vanadium mononitride (VN) (space group P63/mmc) ((0001) plane strained biaxially by -2%) was studied in DFT-LDA, where its DOS within ~0.2 eV of E_F equals 0.358 states/eV per atom, its ⟨v_F⟩ equals 3.113 10⁵ m/s, its E_strained − E_unstrained equals 14.69 meV atom⁻¹ and its average in-plane stress (σ_xx + σ_yy)/2 (tensile > 0) equals -15.66 GPa.
Within SCAN, Ag1 Al4 Ni2 Ru1 (space group R-3m) ((0001) plane strained biaxially by +3.6%) is found to have a DOS within ~0.2 eV of E_F of 0.309 states/eV per atom.
Co2 Ru1 Si3 V3 (space group Imm2) was studied in DFT (PBEsol), where its DOS within ~0.2 eV of E_F equals 0.521 states/eV per atom.
Within rSCAN, C1 Hf1 N1 Nb1 (space group P3m1) is found to have a DOS within ~0.2 eV of E_F of 0.608 states/eV per atom and a ⟨v_F⟩ of 3.022 10⁵ m/s.
S1 Se3 V2 (space group P3m1) was studied in PBE+D3(BJ), where its DOS within ~0.2 eV of E_F equals 0.403 states/eV per atom, its DOS spin polarization near E_F equals -27.99 % and its maximum spin magnetic moment on a single atom equals 0.810 Bohr magnetons.
A 2D form of Hf1 S8 Sn2 Ta1 (biaxially strained in plane by -0.75%) was studied in DFT (PBEsol), where its DOS within ~0.2 eV of E_F equals 0.135 states/eV per atom, its E_strained − E_unstrained equals 1.291 meV atom⁻¹ and its average in-plane stress σ_2D (+ tensile, − compressive) equals -0.686 N/m.
Within DFT-LDA, Ge1 Ni4 Si3 (space group R3) ((10-10) plane strained biaxially by -0.75%) is found to have a DOS within ~0.2 eV of E_F of 0.351 states/eV per atom.
Within PBE+rVV10L, NaSrHg2 (space group Fm-3m) is found to have a DOS within ~0.2 eV of E_F of 0.871 states/eV per atom and a ⟨v_F⟩ of 5.451 10⁵ m/s.